Simulation summary

Stillinger-Weber (force field) gives 4H-zinc sulphide in P6₃mc, No. 186 (-1.6% biaxial strain in the (0001) plane) an energy difference ΔE with respect to the unstrained lattice of 3.955 meV atom⁻¹ and an average in-plane normal stress (+ tensile, − compressive) of -2.248 GPa. PET-OMat-S (machine-learned potential) gives orthorhombic Ni₄SiGe₃ in Pmn2₁, No. 31 (+1% uniaxial strain along [001]) an energy difference ΔE with respect to the unstrained lattice of 0.394 meV atom⁻¹ and an applied uniaxial stress (σ > 0 for tension) of 0.967 GPa. EAM (force field) gives hexagonal WMoCo₆ in P6̄m2, No. 187 a lowest optical-branch frequency at the BZ center (negative for an imaginary mode) of -90.03 cm-1. DFT-PBE predicts that monoclinic Nb₂Ti₂CN in Pm, No. 6 has a mean distance between the niobium site and the 3 closest atoms of 2.179 Å.